DFT results

compound	symmetry	system	functional	result
MgZnSSe	Pmm2	under 0.5 GPa	DFT (r2SCAN)	longest Se–X distance (X = first-shell neighbor) 2.534 angstrom; ΔV/V -0.784 %
Al$_{2}$SSe$_{2}$	Cc	ε$_{biax}$ = +2% in the (010) plane	DFT (r2SCAN)	longest Se–X distance (X = first-shell neighbor) 2.457 angstrom; strain perpendicular to the (010) plane -1.077 %
Cs$_{2}$KRbAu$_{4}$Se$_{4}$	Imm2	-	DFT (r2SCAN)	longest Se–X distance (X = first-shell neighbor) 2.442 angstrom
ZrSSe	P2$_{1}$/m	ε$_{biax}$ = +0.75% in the (100) plane	HSE06+D3	longest Se–X distance (X = first-shell neighbor) 2.697 angstrom; strain perpendicular to the (100) plane -0.318 %